Within r2SCAN+rVV10, GaTi4ZrHfCsSi9Te2 (#25) is found to have a mean surface energy of the equilibrium morphology of 0.60 J/m^2, an area fraction of the dominant facet family in the Wulff shape of 74 %, a particle flatness (Wulff model) of 5.16, an equilibrium crystal shape (ECS) elongation of 1, an equilibrium crystal shape (ECS) sphericity Ψ of 0.59 and a ΔEf (5 nm particle) of -0.558 eV atom⁻¹.
Within r²SCAN, Cs3KLi2(PO4)2 (P21/m) is found to have a mean surface energy of the equilibrium morphology of 0.22 J/m^2, an area fraction of the dominant facet family in the Wulff shape of 54 %, a particle flatness (Wulff model) of 2.09, an equilibrium crystal shape (ECS) elongation of 1.12, an equilibrium crystal shape (ECS) sphericity Ψ of 0.77 and a ΔEf (5 nm particle) of -2.396 eV atom⁻¹.
ZnCu3ZrSr2K (#156) was studied in r2SCAN+rVV10, where its mean surface energy of the equilibrium morphology equals 0.52 J/m^2, its area fraction of the dominant facet family in the Wulff shape equals 58 %, its particle flatness (Wulff model) equals 2.91, its equilibrium crystal shape (ECS) elongation equals 1, its equilibrium crystal shape (ECS) sphericity Ψ equals 0.77 and its ΔEf (5 nm particle) equals 0.054 eV atom⁻¹.
Within r2SCAN+rVV10, CsCu2ZnGe (P4/nmm) is found to have a mean surface energy of the equilibrium morphology of 0.26 J/m^2, an area fraction of the dominant facet family in the Wulff shape of 70 %, a particle flatness (Wulff model) of 4.61 and an equilibrium crystal shape (ECS) elongation of 1.
Y4Mg3S9 (I41/amd) (face: (0 0 1)) was studied in r²SCAN, where its mean surface energy of the equilibrium morphology equals 0.62 J/m^2, its area fraction of the dominant facet family in the Wulff shape equals 47 %, its particle flatness (Wulff model) equals 1.01, its equilibrium crystal shape (ECS) elongation equals 1, its equilibrium crystal shape (ECS) sphericity Ψ equals 0.92 and its ΔEf (5 nm particle) equals -1.958 eV atom⁻¹.
Within r2SCAN+rVV10, Mo3Hg2Br8 (#2) is found to have a mean surface energy of the equilibrium morphology of 0.14 J/m^2, an area fraction of the dominant facet family in the Wulff shape of 34 %, a particle flatness (Wulff model) of 1.3, an equilibrium crystal shape (ECS) elongation of 1.19, an equilibrium crystal shape (ECS) sphericity Ψ of 0.86 and a ΔEf (5 nm particle) of -0.612 eV atom⁻¹.
ThOTe (#129) was studied in r2SCAN+rVV10, where its mean surface energy of the equilibrium morphology equals 0.58 J/m^2, its area fraction of the dominant facet family in the Wulff shape equals 62 %, its particle flatness (Wulff model) equals 3.52, its equilibrium crystal shape (ECS) elongation equals 1, its equilibrium crystal shape (ECS) sphericity Ψ equals 0.72 and its ΔEf (5 nm particle) equals -2.803 eV atom⁻¹.
Within GGA-PBEsol, K2SO4 (Pnma) is found to have a mean surface energy of the equilibrium morphology of 0.29 J/m^2, an area fraction of the dominant facet family in the Wulff shape of 24 %, a particle flatness (Wulff model) of 1.12, an equilibrium crystal shape (ECS) elongation of 1.01, an equilibrium crystal shape (ECS) sphericity Ψ of 0.94 and a ΔEf (5 nm particle) of -1.927 eV atom⁻¹.
Within r2SCAN+rVV10, AgBa (#63) is found to have a mean surface energy of the equilibrium morphology of 0.53 J/m^2, an area fraction of the dominant facet family in the Wulff shape of 40 %, a particle flatness (Wulff model) of 1.3, an equilibrium crystal shape (ECS) elongation of 1.01, an equilibrium crystal shape (ECS) sphericity Ψ of 0.91 and a ΔEf (5 nm particle) of -0.082 eV atom⁻¹.
Within r2SCAN+U+rVV10, Ca4Ni3O12 (#2) (face: (0 0 1)) is found to have a mean surface energy of the equilibrium morphology of 1.23 J/m^2, an area fraction of the dominant facet family in the Wulff shape of 13 %, a particle flatness (Wulff model) of 1.04, an equilibrium crystal shape (ECS) elongation of 1.12, an equilibrium crystal shape (ECS) sphericity Ψ of 0.94 and a ΔEf (5 nm particle) of -1.627 eV atom⁻¹.
Zn2InO5B (#55) was studied in r²SCAN, where its mean surface energy of the equilibrium morphology equals 1.05 J/m^2, its area fraction of the dominant facet family in the Wulff shape equals 30 %, its particle flatness (Wulff model) equals 1.39, its equilibrium crystal shape (ECS) elongation equals 1.37, its equilibrium crystal shape (ECS) sphericity Ψ equals 0.86 and its ΔEf (5 nm particle) equals -1.859 eV atom⁻¹.
Nb5Tl2Te2 (P4/mmm) was studied in GGA-PBEsol, where its mean surface energy of the equilibrium morphology equals 0.42 J/m^2, its area fraction of the dominant facet family in the Wulff shape equals 73 %, its particle flatness (Wulff model) equals 5.14, its equilibrium crystal shape (ECS) elongation equals 1, its equilibrium crystal shape (ECS) sphericity Ψ equals 0.59 and its ΔEf (5 nm particle) equals -0.048 eV atom⁻¹.
Al2Ag3O4 (#164) was studied in r²SCAN, where its mean surface energy of the equilibrium morphology equals 1.09 J/m^2, its area fraction of the dominant facet family in the Wulff shape equals 47 %, its particle flatness (Wulff model) equals 1, its equilibrium crystal shape (ECS) elongation equals 1.52, its equilibrium crystal shape (ECS) sphericity Ψ equals 0.86 and its ΔEf (5 nm particle) equals -1.814 eV atom⁻¹.
TaCrSrBaO6 (#216) was studied in r2SCAN+rVV10, where its mean surface energy of the equilibrium morphology equals 1.69 J/m^2, its particle flatness (Wulff model) equals 1, its equilibrium crystal shape (ECS) elongation equals 1, its equilibrium crystal shape (ECS) sphericity Ψ equals 0.96 and its ΔEf (5 nm particle) equals -3.039 eV atom⁻¹.
Hf4ZnC3Bi (P21/m) was studied in r²SCAN, where its mean surface energy of the equilibrium morphology equals 0.93 J/m^2, its area fraction of the dominant facet family in the Wulff shape equals 66 %, its particle flatness (Wulff model) equals 3.52, its equilibrium crystal shape (ECS) elongation equals 1.21, its equilibrium crystal shape (ECS) sphericity Ψ equals 0.66 and its ΔEf (5 nm particle) equals -0.669 eV atom⁻¹.
GdBiO3 (P21/m) was studied in r²SCAN, where its mean surface energy of the equilibrium morphology equals 0.54 J/m^2, its area fraction of the dominant facet family in the Wulff shape equals 33 %, its particle flatness (Wulff model) equals 1.29, its equilibrium crystal shape (ECS) elongation equals 1.23, its equilibrium crystal shape (ECS) sphericity Ψ equals 0.87 and its ΔEf (5 nm particle) equals -2.426 eV atom⁻¹.
Ta5Mo2As2 (I4/mmm) was studied in r2SCAN+rVV10, where its mean surface energy of the equilibrium morphology equals 1.08 J/m^2, its area fraction of the dominant facet family in the Wulff shape equals 70 %, its particle flatness (Wulff model) equals 4.57, its equilibrium crystal shape (ECS) elongation equals 1, its equilibrium crystal shape (ECS) sphericity Ψ equals 0.63 and its ΔEf (5 nm particle) equals -0.134 eV atom⁻¹.
Within r2SCAN+rVV10, Cu2SrGeSe4 (#152) is found to have a mean surface energy of the equilibrium morphology of 0.58 J/m^2, an area fraction of the dominant facet family in the Wulff shape of 37 %, a particle flatness (Wulff model) of 1, an equilibrium crystal shape (ECS) elongation of 1, an equilibrium crystal shape (ECS) sphericity Ψ of 0.94 and a ΔEf (5 nm particle) of -0.687 eV atom⁻¹.
HfO2 (Pbca) (face: (4 1 1)) was studied in r²SCAN, where its mean surface energy of the equilibrium morphology equals 1.39 J/m^2, its area fraction of the dominant facet family in the Wulff shape equals 64 %, its particle flatness (Wulff model) equals 1.02, its equilibrium crystal shape (ECS) elongation equals 1.04, its equilibrium crystal shape (ECS) sphericity Ψ equals 0.90 and its ΔEf (5 nm particle) equals -3.662 eV atom⁻¹.
LiMg2InF8 (P2/c) was studied in r²SCAN, where its mean surface energy of the equilibrium morphology equals 0.61 J/m^2, its area fraction of the dominant facet family in the Wulff shape equals 36 %, its particle flatness (Wulff model) equals 1.31, its equilibrium crystal shape (ECS) elongation equals 1.38, its equilibrium crystal shape (ECS) sphericity Ψ equals 0.88 and its ΔEf (5 nm particle) equals -3.313 eV atom⁻¹.
Ba3O(TeO3)2 (P-1) was studied in r²SCAN, where its mean surface energy of the equilibrium morphology equals 0.22 J/m^2, its area fraction of the dominant facet family in the Wulff shape equals 43 %, its particle flatness (Wulff model) equals 1.61, its equilibrium crystal shape (ECS) elongation equals 1.33, its equilibrium crystal shape (ECS) sphericity Ψ equals 0.78 and its ΔEf (5 nm particle) equals -2.144 eV atom⁻¹.
Bi2Sn12CdPtIr11Ni (#156) was studied in r²SCAN, where its mean surface energy of the equilibrium morphology equals 0.64 J/m^2, its area fraction of the dominant facet family in the Wulff shape equals 62 %, its particle flatness (Wulff model) equals 2.94, its equilibrium crystal shape (ECS) elongation equals 1, its equilibrium crystal shape (ECS) sphericity Ψ equals 0.72 and its ΔEf (5 nm particle) equals -0.077 eV atom⁻¹.
Bi4Ta26NaCs (#99) was studied in r2SCAN+rVV10, where its mean surface energy of the equilibrium morphology equals 0.45 J/m^2, its area fraction of the dominant facet family in the Wulff shape equals 85 %, its particle flatness (Wulff model) equals 10.13, its equilibrium crystal shape (ECS) elongation equals 1 and its equilibrium crystal shape (ECS) sphericity Ψ equals 0.44.
LaB3O6 (#15) was studied in r²SCAN, where its mean surface energy of the equilibrium morphology equals 0.68 J/m^2, its area fraction of the dominant facet family in the Wulff shape equals 31 %, its particle flatness (Wulff model) equals 1.22, its equilibrium crystal shape (ECS) elongation equals 1.74, its equilibrium crystal shape (ECS) sphericity Ψ equals 0.83 and its ΔEf (5 nm particle) equals -2.914 eV atom⁻¹.
CoO2 (P42/mnm) (face: (0 0 1)) was studied in r²SCAN, where its mean surface energy of the equilibrium morphology equals 1.43 J/m^2, its area fraction of the dominant facet family in the Wulff shape equals 52 %, its particle flatness (Wulff model) equals 1, its equilibrium crystal shape (ECS) elongation equals 1.29, its equilibrium crystal shape (ECS) sphericity Ψ equals 0.90 and its ΔEf (5 nm particle) equals -1.015 eV atom⁻¹.
Cd3Zn (P63/mmc) (face: (0 0 1)) was studied in r2SCAN+rVV10 (remark: with most of the surface rearranged), where its mean surface energy of the equilibrium morphology equals 0.68 J/m^2, its area fraction of the dominant facet family in the Wulff shape equals 45 %, its particle flatness (Wulff model) equals 1.56, its equilibrium crystal shape (ECS) elongation equals 1, its equilibrium crystal shape (ECS) sphericity Ψ equals 0.91 and its ΔEf (5 nm particle) equals 0.166 eV atom⁻¹.
PbInHf3B2N (#160) was studied in r²SCAN, where its mean surface energy of the equilibrium morphology equals 0.70 J/m^2, its area fraction of the dominant facet family in the Wulff shape equals 70 %, its particle flatness (Wulff model) equals 4.27, its equilibrium crystal shape (ECS) elongation equals 1, its equilibrium crystal shape (ECS) sphericity Ψ equals 0.65 and its ΔEf (5 nm particle) equals -0.751 eV atom⁻¹.
Ti7N9 (#12) was studied in r²SCAN, where its mean surface energy of the equilibrium morphology equals 1.36 J/m^2, its area fraction of the dominant facet family in the Wulff shape equals 51 %, its particle flatness (Wulff model) equals 1.07, its equilibrium crystal shape (ECS) elongation equals 1.12, its equilibrium crystal shape (ECS) sphericity Ψ equals 0.85 and its ΔEf (5 nm particle) equals -1.563 eV atom⁻¹.
AlScZnO4 (#10) was studied in r²SCAN, where its mean surface energy of the equilibrium morphology equals 0.74 J/m^2, its area fraction of the dominant facet family in the Wulff shape equals 56 %, its particle flatness (Wulff model) equals 2.27, its equilibrium crystal shape (ECS) elongation equals 1.07, its equilibrium crystal shape (ECS) sphericity Ψ equals 0.76 and its ΔEf (5 nm particle) equals -2.926 eV atom⁻¹.
Within r²SCAN, Ti33N38 (P4/mmm) is found to have a mean surface energy of the equilibrium morphology of 0.32 J/m^2, an area fraction of the dominant facet family in the Wulff shape of 83 %, a particle flatness (Wulff model) of 10.09, an equilibrium crystal shape (ECS) elongation of 1 and an equilibrium crystal shape (ECS) sphericity Ψ of 0.43.
Within r²SCAN, Sc9CsSe12 (#157) is found to have a mean surface energy of the equilibrium morphology of 0.30 J/m^2, an area fraction of the dominant facet family in the Wulff shape of 53 %, a particle flatness (Wulff model) of 2.79, an equilibrium crystal shape (ECS) elongation of 1, an equilibrium crystal shape (ECS) sphericity Ψ of 0.73 and a ΔEf (5 nm particle) of -1.812 eV atom⁻¹.
antiperovskite TlTi3C was studied in r²SCAN, where its mean surface energy of the equilibrium morphology equals 2.05 J/m^2, its area fraction of the dominant facet family in the Wulff shape equals 53 %, its particle flatness (Wulff model) equals 1, its equilibrium crystal shape (ECS) elongation equals 1, its equilibrium crystal shape (ECS) sphericity Ψ equals 0.94 and its ΔEf (5 nm particle) equals -0.285 eV atom⁻¹.